Calculated properties

trigonal SnSi₅C₆ [P3m1, #156], Ga-on-Si substitution (site 3 of 5), x_Ga = 20% by PBE → lattice parameter along the a axis 3.202 Å, unit-cell parameter c 16.07 Å
monoclinic Ni₈GeSi₇ [Cm, #8] by r2SCAN → lattice parameter along the a axis 11.21 Å, lattice parameter b 6.664 Å, unit-cell parameter c 5.173 Å, interaxial angle β in the conventional cell 90.06 deg
orthorhombic AgInAsCl [I2₁2₁2₁, #24] by PBEsol → lattice parameter along the a axis 6.171 Å, lattice parameter b 6.563 Å, unit-cell parameter c 10.73 Å
MgZn2S3 [R3m] by PBEsol → lattice parameter along the a axis 3.847 Å, unit-cell parameter c 28.42 Å
rhombohedral magnesium cadmium zinc oxide (Mg₂CdZn₂O₅) [R3m, #160] by PBEsol → lattice parameter along the a axis 3.281 Å, unit-cell parameter c 40.70 Å
rhombohedral Fe-Pd compound FePd [R3̄m, #166] by PBE → lattice parameter along the a axis 2.715 Å, unit-cell parameter c 13.06 Å
anatase-type SnO₂ by PBE → lattice parameter along the a axis 4.056 Å, unit-cell parameter c 10.38 Å, crystal density 5.863 g/cm3, average distance from each atom to its closest neighbor 2.087 Å, shortest nearest-neighbor distance 2.087 Å [experimental value: SnO2 (cassiterite, P42/mnm): density 6.9 g/cm³ (average for mineral)]
trigonal Al₈Se₅S₃ [P3m1, #156], Cd-on-Al substitution (site 5 of 8), 1 of 24 replaced by r2SCAN+D3(BJ) → lattice parameter along the a axis 3.695 Å, unit-cell parameter c 32.24 Å, ⟨d⟩ from the doped site to its 4 NNs 2.612 Å, volume change per atom 0.533 %